Within HSE06 hybrid DFT, a (110)-oriented surface of Pt4Pd5Zn [Pmmm, #47] (9.0 Å slab) is found to have a calculated E_gap of 0.00 eV.

The (100) surface of Rb2MgCl2Br2 [I4/mmm] (7.5 Å film) was studied in HSEsol, where its calculated E_gap equals 4.68 eV.

Within HSE06 hybrid DFT, the (10-10) surface of Ca3PdAl3Ge2 [P-62m] (6.0 Å film) is found to have a calculated E_gap of 0.00 eV.

Within HSE06 hybrid DFT, a (010)-oriented surface of Fe5Si [Cmmm, #65] (5.9 Å slab) is found to have a calculated E_gap of 0.00 eV.

A (110)-oriented surface of IrAl3 [Pnma, #62] (7.8 Å slab) was studied in sX-LDA, where its calculated E_gap equals 0.00 eV.

Within DFT-LDA, a (11-20) surface slab of ScCu4P2 (ca. 8 Å thick, in the ordered crystal's own setting) is found to have a calculated E_gap of 0.00 eV.

A (010)-oriented surface of Co2AgCu2Al5 [Cm, #8] (6.0 Å slab) was studied in HSE06 hybrid DFT, where its calculated E_gap equals 0.00 eV.

A (100)-oriented surface of RhAu3Cu4 [C2/m, #12] (10.0 Å slab) was studied in HSE06 hybrid DFT, where its calculated E_gap equals 0.00 eV.

Within HSE12, a (010)-oriented surface of Ag2CuZn3 [Cmmm, #65] (12.6 Å slab) is found to have a calculated E_gap of 0.00 eV.

Within N12, Mn2Ni3Cu [P4/mmm] is found to have a calculated E_gap of 0.00 eV.

Within vdW-DF2, the (001) surface of MnCo2 [Cmcm] (5.8 Å film) (remark: doubtful) is found to have a calculated E_gap of 0.00 eV.

A two-dimensional structure of TiSbSe4 [C2/m, #12] (2 layers thick) was studied in r²SCAN+D3(BJ), where its calculated E_gap equals 0.00 eV.

Within DFT (PBEsol), a (010)-oriented surface of TaCo6Al5 [Cmmm, #65] (18.3 Å slab) is found to have a calculated E_gap of 0.00 eV.

The (010) surface of ScInGa2N4 [C2/m] (6.3 Å film) was studied in r2SCAN meta-GGA, where its calculated E_gap equals 0.51 eV.

A (10-10)-oriented surface of La3Pd2CuAl3 [P-62m, #189] (12.5 Å slab) was studied in DFT (PBEsol), where its calculated E_gap equals 0.00 eV.

Within DFT (PBEsol), a (010) surface slab of FeCo2B (t ≈ 10 Å, outermost Co atoms replaced with Pd) is found to have a calculated E_gap of 0.00 eV.

La2NiTiO6 [R-3, #148] was studied in HISS (remark: not the ground state), where its calculated E_gap equals 5.10 eV.

Within r2SCAN meta-GGA, a (001)-oriented surface of tetragonal caesium superoxide (17.9 Å slab) is found to have a calculated E_gap of 0.00 eV.

Within HSE06 hybrid DFT, a (100)-oriented surface of Mg2Zn3S5 [Imm2, #44] (5.8 Å slab) is found to have a calculated E_gap of 3.84 eV.

Within HISS, Cs3F2Cl [P-3m1, #164] is found to have a calculated E_gap of 6.94 eV.

A two-dimensional structure of Hf2Ti2VSe10 [C2/m, #12] (2 layers thick) was studied in HSE06+D3(BJ), where its calculated E_gap equals 0.00 eV.

A (001) surface slab of ErTiGe (t ≈ 8 Å, outermost Er atoms replaced with Gd) was studied in LDA (VWN), where its calculated E_gap equals 0.00 eV.

Within r2SCAN meta-GGA, Sr2Ag2ZrSe2S3 [C2/m] is found to have a calculated E_gap of 0.38 eV.

Within OFR2, Sc2Hf2Co3 [R-3m, #166] is found to have a calculated E_gap of 0.00 eV.